r2SCAN on HSE06 geometries run on alpha-Al2O3, Zn-H pair (Zn_Al–H_i), spin-1/2 center with charge +1 and roughly C1 symmetry finished: integrated spin density summed over all Al sites = -0.02 electrons, integrated spin density summed over all H sites = 0.00 electrons, integrated spin density summed over all O sites = 1.00 electrons, integrated spin density summed over all Zn sites = 0.02 electrons
DD-PBE0 on HSE06 geometries run on sinoite (Si2N2O), Al-Al pair (Al_Si–Al_Si), 0 charge state, S = 1, near-C1 symmetry finished: integrated spin density summed over all Al sites = -0.01 electrons, integrated spin density summed over all N sites = 1.89 electrons, integrated spin density summed over all O sites = 0.11 electrons, integrated spin density summed over all Si sites = 0.00 electrons